Simulation summary

Within PBEsol on HSE06 geometries, Ti-site Pt in antiferrodistortive O$_{3}$SrTi (charge +1, spin 1/2, about C1 symmetry, nucleus: O with 1 Pt at 1.93 Å, 1 Ti at 2.07 Å and 3 Sr at 2.64 to 2.78 Å, 1.93 Å from the atom with the most spin) (remark: some of the distortion may be the host's own) is found to have a ¹⁷O hyperfine coupling (A$_{xx}$ + A$_{yy}$ + A$_{zz}$)/3 of -4.19 MHz, a ¹⁷O anisotropic HFCC A$_{aniso}$ (A∥ = A$_{iso}$ + 2A_aniso) of -19.7 MHz, an oxygen-17 quadrupole coupling constant (QCC) of -6.58 MHz and a net spin within the atom's Voronoi cell of 0.132 electrons.
W on Hf's site next to interstitial H in monoclinic HfO2 in P21/c (charge -1, spin 1, about C1 symmetry, nucleus: O with 3 Hf at 2.15 to 2.19 Å and 1 W at 2.28 Å, 2.28 Å from the atom with the most spin) was studied in DFT-HSE06, where its ¹⁷O hyperfine coupling (A$_{xx}$ + A$_{yy}$ + A$_{zz}$)/3 equals -7.64 MHz, its ¹⁷O anisotropic HFCC A$_{aniso}$ (A∥ = A$_{iso}$ + 2A_aniso) equals -2.66 MHz, its oxygen-17 quadrupole coupling constant (QCC) equals -0.49 MHz, its EFG asymmetry parameter η equals 0.70, its net spin within the atom's Voronoi cell equals 0.057 electrons and its s-orbital spin population in the atom's PAW sphere equals 0.002 electrons.